Computed values

When a substrate-free ZrO₂ film with a thickness of 6 cation layers, cut parallel to the (010) plane of the polar Pca21 crystal (polar axis c, with 1 HF taken up on each face per 27 Å² cell) is calculated with HSE06 on r²SCAN+rVV10 geometries (remark: not checked against measurements), the surface energy (mean of both faces, relative to the crystal and free HF at 0 K) is 0.44 J/m2, the energy relative to the bulk monoclinic (P21/c) phase and free HF at 0 K is 186.6 meV per cation, the energy of the crystal that it was cut from relative to the bulk monoclinic (P21/c) phase is 62.7 meV per cation and the energy change from the bare film (per HF taken up, negative if favorable) is -2.177 eV.
We ran transition-state theory on rev-vdW-DF2 on an isolated Ru adatom on clean Ta-terminated θ-TaN(0001) (remark: the same calculation in r2SCAN+rVV10 missed its lab check on barriers) and found that its rate per path of hopping in the easiest direction (25 °C) is 180000 s⁻¹, its rate per path of hopping in the easiest direction (100 °C) is 4.9e+06 s⁻¹, its rate per path of hopping in the easiest direction (250 °C) is 2.1e+08 s⁻¹ and its rate per path of hopping in the easiest direction (400 °C) is 1.7e+09 s⁻¹.
When a vacant O site near the amorphous HfO₂/monolayer WSe₂ interface (5.0 Å into the amorphous HfO2 from interface 2, at a site bonded to 3 Hf) is calculated with r²SCAN+rVV10 (remark: one site in one model; one charge is only metastable; the same calculation in HSE06 missed its lab check), the transition level above valence band of monolayer WSe2 (+1/0) is 1.48 eV.
We ran HSE06 ΔSCF on an As atom (bonded to 1 As at 2.55 Å, 1 Ga at 2.59 Å and 1 In at 2.76 Å; 0.0 Å from the defect's centre; 0.9 Å into the In0.5Ga0.5As from the interface) at an As dangling bond (backed by one Al, one Ga and one In) (charge +1; 0.9 Å into the In0.5Ga0.5As from the interface) in a stack of overlayer of Al₂O₃ on (001)-oriented In₀.₅Ga₀.₅As terminated by arsenic atoms (remark: atoms' shifts narrowly missed their lab check; one small model of the interface; the alloy is an ordered stand-in; atoms move off their sites; the defect has rebonded away from its first site) and found that its core-level As 3d binding-energy shift (relative to the mean line inside the In0.5Ga0.5As without the defect) is 0.88 eV.
When the reaction O-H* + O-Hf(NEtMe)3* → (O)2Hf(NEtMe)2* + HNEtMe (later ligand exchange; following O-H* + Hf(NEtMe)4 → O-Hf(NEtMe)3* + HNEtMe; the grafted Hf is bonded to one O of the surface) on Si(100)-(2×1) with each dimer carrying OH on one atom and H on the other, OH always on the same side of the row (1.18 nm² cell) is calculated with r²SCAN+rVV10 (remark: this method missed its lab check on barriers; may be largely strain), the activation barrier is 0.18 eV, the reverse barrier (from the adsorbed products) is 1.16 eV and the overall barrier (largest rise from any state to a later one, desorption included) is 0.95 eV.
We ran PBEsol ΔSCF on r²SCAN+rVV10 geometries on a C atom (in C2H6Si; bonded to 3 H and Si; one of 2 alike) of reacted SiHMe3 (split into C2H6Si (on Ru), H (on Ru) and CH3 (on Ru)) on clean RuAl(110) slab (coverage 1.00 per nm²) (remark: its lab check passed, but had no case like this; other products may be lower) and found that its core-level C 1s binding energy (from the Fermi level, calibrated to one measured line) is 283.57 eV.
We ran r²SCAN on PdAsS (space group P2₁3, cubic) (r2SCAN structure) and found that its mean Fermi velocity is 3.71 ×10⁵ m/s.
We ran LDA on polar o-phase (Pca21) Hf₀.₅Zr₀.₅O₂ containing uncompensated O vacancies at a site concentration of 1.56% (stress-free, one quasi-random Hf16Zr16O63 cell) (remark: not checked against measurements) and found that its lattice constant a is 5.197 Å, its lattice constant b is 4.997 Å and its lattice constant c is 5.004 Å.